V_In near the Al2O3/In0.5Ga0.5As(001) interface (As-terminated In0.5Ga0.5As) (5.4 Å into the In0.5Ga0.5As from interface 2, the lower As-terminated (001) face of In0.5Ga0.5As against Al2O3, at a site bonded to 4 As) was studied in HSE06 hybrid DFT (remark: one site in one model; one charge is only metastable; this method missed its lab check), where its E_t − E_v (-1/-2), In0.5Ga0.5As equals 1.08 eV, its distance below the In0.5Ga0.5As CBM of the Fermi level at which charge states -1 and -2 have equal formation energy equals -0.56 eV, its thermodynamic transition level ε(-1/-2) relative to the valence band maximum of amorphous Al2O3 equals 4.67 eV, its (-1/-2) charge transition level below the CBM of amorphous Al2O3 equals 0.77 eV, its E_t − E_v (-1/-3), In0.5Ga0.5As equals 0.91 eV and its distance below the In0.5Ga0.5As CBM of the Fermi level at which charge states -1 and -3 have equal formation energy equals -0.39 eV.
Within PBEsol on HSE06 geometries, an interstitial Rh atom in wurtzite GaN (space group P63mc, #186) (charge +2, spin 1/2, about Cs symmetry, nucleus: Ga with 4 N at 1.82 to 2.11 Å and 1 Rh at 2.30 Å, 2.3 Å from the atom with the most spin, mean of 2 alike) is found to have a nuclear quadrupole coupling constant (NQCC) of gallium-69 of -65.7 MHz and a spin density integrated over the atom's Voronoi cell of -0.001 electrons.
An ordered monolayer of the carboxylic acid C9H18O2 (R-COOH → RCOO* + ½ H2, R = octyl) on clean niobium (110) surface (3.72 molecules per nm², 2 per cell) was studied in r2SCAN+rVV10 on rev-vdW-DF2 geometries (remark: not checked against measurements; a carboxylate has bent over, and binds through its carbon too), where its per-molecule reaction energy ΔE_r (from the uncoated surface and gaseous reactant, ΔE_r < 0 favorable) equals -4.14 eV.
The reaction Sc* + 3 F* + CF3COOH(g) → Sc vacancy + ScF2(CF3COO)(g) + HF(g) at a top Sc atom (originally bonded to 5 F) on fivefold site of ScF3(100) (1.62 nm² cell) was studied in RPBE//r2SCAN+rVV10 (remark: r2SCAN+rVV10 missed its lab check on which materials etch; includes a rearrangement of the surface; the vacancy's form may be peculiar to r2SCAN+rVV10), where its overall reaction energy, normalized per atom removed equals 4.45 eV.
Within HSE06 hybrid DFT, a vacancy of Si next to interstitial O in zinc-blende SiGe (space group F-43m) (an ordered alloy, net spin 1 μB at charge -1 and 0 μB at charge -2) (remark: the same atoms are lower as another defect; such energies were too low in their lab check) is found to have a vertical luminescence energy for conduction-band electron capture, initial defect charge -1 of 0.08 eV, a vertical excitation energy from the defect level to the CBM, initial charge state -2 of 0.38 eV, a vertical optical emission energy, defect to valence band, charge -2 before capture of 0.72 eV and a vertical photoionisation energy for hole release from charge state -1 of 1.01 eV.
An O atom (bonded to 1 H at 0.97 Å and 2 Hf at 2.13 to 2.23 Å; bonded to the added H; 2.2 Å into the amorphous HfO2 from the interface) at interstitial H (charge +1; 1.3 Å into the amorphous HfO2 from the interface) in a stack of amorphous HfO2/amorphous SiO2 heterostructure was studied in HSE06 ΔSCF (remark: atoms' shifts narrowly missed their lab check; one small model of the interface; includes a wider rearrangement of the stack), where its O 1s core-level shift with respect to the mean binding energy in the interior of a-HfO2 without the defect equals 2.26 eV.
A substitutional O impurity at the C site next to a substitutional Sc impurity at the Si site in 4H-SiC (space group P63mc, #186) (in its lowest form at each charge) was studied in r2SCAN meta-GGA (remark: not checked against measurements), where its Ω_rel for q = -1 with E_F at the valence-band maximum equals 11.1 Å3, its defect relaxation volume in charge state -1 at E_F = E_CBM equals 10.8 Å3, its slope of defect formation energy vs. (001) biaxial tensile strain, charge state -1, Fermi level at VBM equals -178 meV/%, its rate of change of the formation energy with uniaxial-stress tensile strain along [100], q = -1, Fermi energy at the valence band edge, lowest value over orientations equals -93 meV/% and its max ∂E_form/∂ε for [100] uniaxial stress, tension positive, maximum taken over orientations, charge state q = -1, ε_F = VBM equals -28 meV/%.
Within HSE06 on r2SCAN geometries, one Ta interstitial in carbon-doped oxide (SiCOH) with one in four bridges being CH2 (charge +2, Fermi level at mid-gap, mean over cells' lowest sites) (remark: not checked against measurements; the glass is a bond-switching model) is found to have a formation energy with μ_Ta set to the energy of an isolated Ta atom of -2.01 eV.
Within HSE06 hybrid DFT, a substitutional La impurity at the Zr site next to a substitutional Sr impurity at the Hf site in Hf1 O4 Zr1 (space group Pc, #7) (an ordered alloy, in its lowest form at each charge) (remark: the pair may not be bound; its two charges lie on unlike sites or axes; not checked against measurements) is found to have a (1-/3-) thermodynamic transition level above the valence band edge of 1.46 eV, a pressure coefficient of the (-1/-3) charge transition level with respect to the valence band edge of 4 meV/GPa and a pressure coefficient of the (-1/-3) transition level relative to the conduction band, as depth below the CBM of 6 meV/GPa.
A Ga atom (bonded to 4 O; 3.20 Å from the defect) at an O vacancy (charge +2; the missing O was bonded to 3 Ga; nearest metals Ga at 1.9 Å, Ga at 2.2 Å, Ga at 2.9 Å, Ga at 3.0 Å and Ga at 3.2 Å) in Ga2O3 with an amorphous structure was studied in r2SCAN meta-GGA (remark: not checked against measurements; a learned potential made the glass; includes a lasting rearrangement of the glass; without the cell's charged background, about 0.2 eV higher per unit of positive charge; with the core hole its sign may differ), where its initial-state ΔBE(Ga 1s) vs. the Ga mean in the defect-free film equals 0.17 eV and its defect-induced initial-state shift in the Ga 1s binding energy of the same atom equals -0.03 eV.
Gd-doped polar orthorhombic Hf0.5Zr0.5O2 (Pca2₁) with Gd on 12.5% of cation sites and charge-compensating vacancies on 3.12% of O sites (clamped to the polar phase's (111) plane at +2% biaxial strain, in its own lowest orientation, one quasi-random Hf14Zr14Gd4O62 cell) was studied in HSE06 on r2SCAN+rVV10 geometries (remark: not checked against measurements; the best-oriented polar phase is strongly distorted; 4f levels left out), where its calculated VBM–CBM gap (counting any defect levels) equals 5.24 eV.
Within r2SCAN on r2SCAN+rVV10 geometries, a C atom (bonded to 3 H and Al, and to Ni of the surface) of intact adsorbed AlMe2(OiPr) on bare Pnma-NiSi(010) (shortest cell edge along b) (coverage 0.44 per nm²) (remark: the thin slab distorts; the surface is metastable, as it has a lower form; at best metastable, as a reacted form is lower) is found to have a Bader charge on C in the ground state of -0.75 e, a net Bader charge of the core-ionized carbon atom, core-hole charge included of -1.39 e and a number of electrons gained by the adsorbate on core-hole formation from Bader analysis, which overestimates the charge transfer of 0.41.
Within r2SCAN molecular dynamics, one impact of a neutral 50 eV Ar atom on AlN(0001), with NH2 on three in four of the top Al atoms and NH3 on the rest (incident along the normal, on a line that passes 0.88 Å from H 0.5 Å above the top and 0.77 Å from H 0.3 Å above the top, slab at 0 K, depths below the host's highest atom, negative above it) (remark: one trajectory, not a mean) is found to have a substrate kinetic energy E_k at 27.8 fs of 21.57 eV, a substrate kinetic energy E_k at 38 fs of 16.68 eV, a substrate kinetic energy E_k at 64.9 fs of 13.53 eV, a substrate kinetic energy E_k at 136.7 fs of 16.60 eV, a substrate kinetic energy E_k at 182.7 fs of 14.78 eV and a substrate kinetic energy E_k at 210.2 fs of 14.10 eV.
Re migration by the vacancy mechanism in OsAl (space group Pm-3m) (on Al's site, paired with a vacancy of Al, rich limits set by the pure elements or spontaneous vacancies, ignoring other compounds) was studied in PBEsol on r2SCAN geometries (remark: the same calculation in r2SCAN missed its lab check; diffusion in real samples may be far faster), where its Q with thermal equilibrium vacancies (Os-rich limit) equals 7.30 eV and its Q with thermal equilibrium vacancies (Al-rich limit) equals 8.00 eV.
Within r2SCAN with a full core hole, an O atom (neighbours Ga at 1.87 Å (which has 4 O), Ga at 1.89 Å (4 O), Ga at 2.03 Å (5 O), Zn at 2.49 Å (5 O)) in amorphous oxide of Ga and Zn in the atomic ratio 5:1 (defect-free, quenched sample 8, 1 eV broadening, energy scale calibrated to ZnO's measured peak) (remark: not checked against measurements; a learned potential made the glass) is found to have an O K-edge absorption cross section at the 1st of 2 peaks of 1.19 Mb and a σ_peak (O K-edge, 2nd of 2 peaks) of 0.84 Mb.
A substitutional Mn impurity at the Ti site in tetragonal SrTiO3 (charge -1, spin 2, about C1 symmetry, nucleus: O with 1 Ti at 1.93 Å, 1 Mn at 1.94 Å and 4 Sr at 2.71 to 2.79 Å, 1.94 Å from the atom with the most spin) was studied in r2SCAN on HSE06 geometries (remark: some of the distortion may be the host's own), where its ¹⁷O quadrupolar coupling constant C_Q equals -3.03 MHz and its spin density integrated over the atom's Voronoi cell equals 0.019 electrons.